Calculated properties

According to DFT-r2SCAN, Ni2VAl [Fm-3m] has a net spin moment of 0.00 μB per atom.